Computed values

triclinic RbSbS2 (No. 2), point defect Se_S (site 3 of 4), site fraction 1/16; DD-RSH-CAM; calculated largest eigenvalue gap in the neighborhood of the Fermi level 3.238 eV; calculated energy of the lowest unoccupied state relative to the highest occupied state 3.238 eV
Ba2LaTaO6 (C2/m), V substituting for Ta, 1 in 4; PBEsol+U; calculated largest eigenvalue gap in the neighborhood of the Fermi level 2.289 eV; calculated energy of the lowest unoccupied state relative to the highest occupied state 2.289 eV
RbCaCl3 (R3c), neutral Cl vacancy, 30-atom cell; HISS; calculated largest eigenvalue gap in the neighborhood of the Fermi level 4.917 eV; calculated energy of the lowest unoccupied state relative to the highest occupied state 1.029 eV; net spin magnetization integrated over the cell 1 μB; largest atomic spin magnetic moment 0.054 μB
double perovskite Sr2AlTaO6 (Fm-3m); GW (G0W0 from r2SCAN); calculated largest eigenvalue gap in the neighborhood of the Fermi level 5.678 eV; calculated energy of the lowest unoccupied state relative to the highest occupied state 5.678 eV
In2PbF4, point defect V_Pb× in a sheet, periodic cell with 28 atoms; HISS; calculated largest eigenvalue gap in the neighborhood of the Fermi level 1.698 eV; calculated energy of the lowest unoccupied state relative to the highest occupied state 0.663 eV; net spin magnetization integrated over the cell 0.000 μB; largest atomic spin magnetic moment 0.210 μB
hexagonal KLiSO4 (No. 173), point defect Cl_O (2-fold site), site fraction 1/24; HSE06; calculated largest eigenvalue gap in the neighborhood of the Fermi level 2.733 eV; calculated energy of the lowest unoccupied state relative to the highest occupied state 2.495 eV; net spin magnetization integrated over the cell 1 μB; largest atomic spin magnetic moment 0.161 μB
monoclinic ordered GaP0.75As0.25 (No. 9); LDA; calculated largest eigenvalue gap in the neighborhood of the Fermi level 0.974 eV; calculated energy of the lowest unoccupied state relative to the highest occupied state 0.974 eV [experimental value: GaP0.75As0.25 (alloy, F-43m): band gap = 2.12 eV (300 K, indirect, single-crystal epitaxial film, optical measurement)]
Ca3Sn2O7 (Cmc21), S substituting for O (next to 2 Ca and 2 Sn), 1 in 14; r2SCAN; calculated largest eigenvalue gap in the neighborhood of the Fermi level 2.679 eV; calculated energy of the lowest unoccupied state relative to the highest occupied state 2.679 eV